Simulation summary

DFT-r2SCAN predicts that AgScS₂ in C2/m has a mean vibrational wavenumber of the Ag sublattice of 67 cm⁻¹, a mean vibrational wavenumber of the Sc sublattice of 206 cm⁻¹ and a mean vibrational wavenumber of the S sublattice of 241 cm⁻¹.
DFT-r2SCAN predicts that In6TeO12 in R-3 has a mean vibrational wavenumber of the In sublattice of 167 cm⁻¹, a mean vibrational wavenumber of the Te sublattice of 257 cm⁻¹ and a mean vibrational wavenumber of the O sublattice of 442 cm⁻¹.
DFT-r2SCAN gives Cu₂SiS₃ in Fdd2 a mean vibrational wavenumber of the Cu sublattice of 117 cm⁻¹, a mean vibrational wavenumber of the Si sublattice of 363 cm⁻¹ and a mean vibrational wavenumber of the S sublattice of 285 cm⁻¹.
r²SCAN+U predicts that CeScO3 in Pnma has a mean vibrational wavenumber of the Ce sublattice of 126 cm⁻¹, a mean vibrational wavenumber of the Sc sublattice of 295 cm⁻¹ and a mean vibrational wavenumber of the O sublattice of 376 cm⁻¹.
r²SCAN+rVV10 predicts that C₂H₆MgO₆ in P2₁/c has a mean vibrational wavenumber of the Mg sublattice of 324 cm⁻¹, a mean vibrational wavenumber of the H sublattice of 1679 cm⁻¹, a mean vibrational wavenumber of the C sublattice of 919 cm⁻¹ and a mean vibrational wavenumber of the O sublattice of 459 cm⁻¹.
DFT-r2SCAN predicts that Ag3Mg2PtO6 in C2/m has an average phonon frequency of 339 cm⁻¹, a Debye temperature from the mean phonon frequency of 651 K, a largest gap in the vibrational density of states (VDOS) of 0 cm⁻¹, a zero-point energy (ZPE) of 63.1 meV per atom and a specific heat at constant volume at 298 K of 0.351 J/g·K.
DFT-r2SCAN gives defect chalcopyrite HgGa₂S₄ a mean vibrational wavenumber of the Hg sublattice of 59 cm⁻¹, a mean vibrational wavenumber of the Ga sublattice of 181 cm⁻¹ and a mean vibrational wavenumber of the S sublattice of 259 cm⁻¹.
r²SCAN+rVV10 gives Rb₂PbPuSe₄ in P2/m a mean vibrational wavenumber of the Rb sublattice of 78 cm⁻¹, a mean vibrational wavenumber of the Pb sublattice of 61 cm⁻¹, a mean vibrational wavenumber of the Pu sublattice of 92 cm⁻¹ and a mean vibrational wavenumber of the Se sublattice of 117 cm⁻¹.
DFT-r2SCAN gives Sr₄BiO₆ in R3̄c a mean vibrational wavenumber of the Sr sublattice of 130 cm⁻¹, a mean vibrational wavenumber of the Bi sublattice of 135 cm⁻¹ and a mean vibrational wavenumber of the O sublattice of 283 cm⁻¹.
DFT-r2SCAN gives stannite-type Cu₂ZnSnSe₄ an average phonon frequency of 142 cm⁻¹, a Debye temperature from the mean phonon frequency of 272 K, a largest gap in the vibrational density of states (VDOS) of 17 cm⁻¹, a zero-point energy (ZPE) of 26.3 meV per atom and a specific heat at constant volume at 298 K of 0.304 J/g·K.
DFT-r2SCAN predicts that Ca₆Sn₂Ge in P6̄2m has a mean vibrational wavenumber of the Ca sublattice of 146 cm⁻¹, a mean vibrational wavenumber of the Sn sublattice of 90 cm⁻¹ and a mean vibrational wavenumber of the Ge sublattice of 115 cm⁻¹.
DFT-r2SCAN predicts that Y₂CuB₄O₁₀ in P2₁/c has a mean vibrational wavenumber of the Y sublattice of 196 cm⁻¹, a mean vibrational wavenumber of the Cu sublattice of 216 cm⁻¹, a mean vibrational wavenumber of the B sublattice of 817 cm⁻¹ and a mean vibrational wavenumber of the O sublattice of 549 cm⁻¹.
DFT-r2SCAN predicts that hexagonal InGaO₃ has a mean vibrational wavenumber of the In sublattice of 172 cm⁻¹, a mean vibrational wavenumber of the Ga sublattice of 244 cm⁻¹ and a mean vibrational wavenumber of the O sublattice of 457 cm⁻¹.
DFT-r2SCAN gives Heusler ErAu₂In a mean vibrational wavenumber of the Er sublattice of 99 cm⁻¹, a mean vibrational wavenumber of the Au sublattice of 60 cm⁻¹ and a mean vibrational wavenumber of the In sublattice of 101 cm⁻¹.
r²SCAN+rVV10 gives Al₂GeTe in I4̄2d a mean vibrational wavenumber of the Al sublattice of 269 cm⁻¹, a mean vibrational wavenumber of the Ge sublattice of 170 cm⁻¹ and a mean vibrational wavenumber of the Te sublattice of 108 cm⁻¹.
DFT-r2SCAN gives Au2Ga2Se3S in C2 a mean vibrational wavenumber of the Au sublattice of 67 cm⁻¹, a mean vibrational wavenumber of the Ga sublattice of 165 cm⁻¹, a mean vibrational wavenumber of the Se sublattice of 152 cm⁻¹ and a mean vibrational wavenumber of the S sublattice of 276 cm⁻¹.
DFT-r2SCAN predicts that Sc2Co3Si in P63/mmc has a mean vibrational wavenumber of the Sc sublattice of 203 cm⁻¹, a mean vibrational wavenumber of the Co sublattice of 193 cm⁻¹ and a mean vibrational wavenumber of the Si sublattice of 285 cm⁻¹.
r²SCAN+rVV10 gives C12H24Cl2CuMn2N4O8 in P-1 a mean vibrational wavenumber of the N sublattice of 665 cm⁻¹, a mean vibrational wavenumber of the H sublattice of 1718 cm⁻¹, a mean vibrational wavenumber of the Cu sublattice of 189 cm⁻¹, a mean vibrational wavenumber of the Mn sublattice of 191 cm⁻¹, a mean vibrational wavenumber of the C sublattice of 877 cm⁻¹ and a mean vibrational wavenumber of the O sublattice of 486 cm⁻¹.
DFT-r2SCAN predicts that Ba₃SrRhO₆ in R3̄c has an average phonon frequency of 250 cm⁻¹, a Debye temperature from the mean phonon frequency of 480 K, a largest gap in the vibrational density of states (VDOS) of 24 cm⁻¹, a zero-point energy (ZPE) of 46.5 meV per atom and a specific heat at constant volume at 298 K of 0.340 J/g·K.
DFT-r2SCAN predicts that Ba₆Fe₈S₁₅ in I4/m has a mean vibrational wavenumber of the Ba sublattice of 77 cm⁻¹, a mean vibrational wavenumber of the Fe sublattice of 185 cm⁻¹ and a mean vibrational wavenumber of the S sublattice of 220 cm⁻¹.
DFT-r2SCAN predicts that SrBi3CuS6 in Pmc21 has a mean vibrational wavenumber of the Sr sublattice of 109 cm⁻¹, a mean vibrational wavenumber of the Bi sublattice of 72 cm⁻¹, a mean vibrational wavenumber of the Cu sublattice of 102 cm⁻¹ and a mean vibrational wavenumber of the S sublattice of 210 cm⁻¹.
r²SCAN+rVV10 gives Ba2SiTe2S2 in P21/m a mean vibrational wavenumber of the Ba sublattice of 81 cm⁻¹, a mean vibrational wavenumber of the Si sublattice of 359 cm⁻¹, a mean vibrational wavenumber of the Te sublattice of 88 cm⁻¹ and a mean vibrational wavenumber of the S sublattice of 232 cm⁻¹.
r²SCAN+rVV10 gives BaAg₂GeSeS₃ in P1 a mean vibrational wavenumber of the Ag sublattice of 72 cm⁻¹, a mean vibrational wavenumber of the Ba sublattice of 82 cm⁻¹, a mean vibrational wavenumber of the Ge sublattice of 209 cm⁻¹, a mean vibrational wavenumber of the Se sublattice of 143 cm⁻¹ and a mean vibrational wavenumber of the S sublattice of 232 cm⁻¹.
r²SCAN+rVV10 gives AgCd₂InSe₄ in I4̄2m a mean vibrational wavenumber of the Ag sublattice of 74 cm⁻¹, a mean vibrational wavenumber of the Cd sublattice of 98 cm⁻¹, a mean vibrational wavenumber of the In sublattice of 124 cm⁻¹ and a mean vibrational wavenumber of the Se sublattice of 148 cm⁻¹.